Simulation summary

At the r2SCAN meta-GGA level, a Ga atom (bonded to 4 O; 3.31 Å from the defect) at an O vacancy (charge 0; the missing O was bonded to 2 In and 2 Zn; nearest metals In at 1.4 Å, Zn at 2.0 Å, Zn at 2.0 Å, Zn at 3.3 Å and Ga at 3.3 Å) in a-InGaZnO$_4$ (cooling rate 270 K/ps) (remark: such values missed their lab check; a learned potential made the glass; the structure isn't a minimum in HSE06; includes a lasting rearrangement of the glass; the sign means little, as η is near 1) shows a quadrupole coupling C_Q of ⁷¹Ga of -12.9 MHz and a field-gradient asymmetry η of 0.94.
At the HSE06 on r2SCAN geometries level, a Ga atom (bonded to 5 O; 2.65 Å from the defect) at an O vacancy holding one H (charge -1; as H on metal; the missing O was bonded to 4 Ga; nearest metals Ga at 1.2 Å, Ga at 1.5 Å, Ga at 3.2 Å, Ga at 3.4 Å and Ga at 3.4 Å) in Ga$_2$O$_3$ in the amorphous phase (remark: such values missed their lab check; a learned potential made the glass; metals trap two of the electrons, and in HSE06 such forms are almost never as stable as charge +1) shows a quadrupole coupling C_Q of ⁷¹Ga of 23.3 MHz.
According to r2SCAN meta-GGA, a Ga atom (bonded to 4 O; 3.40 Å from the defect) at an O vacancy (charge +2; the missing O was bonded to 1 In, 1 Ga and 1 Zn; nearest metals Zn at 2.4 Å, In at 2.5 Å, Ga at 2.8 Å, Zn at 3.1 Å and Zn at 3.3 Å) in a-In–Ga–Zn–O with cation ratio In:Ga:Zn = 1:3:2 (remark: such values missed their lab check; a learned potential made the glass; the sign means little, as η is near 1) has a quadrupole coupling C_Q of ⁷¹Ga of 23.1 MHz and a field-gradient asymmetry η of 0.96.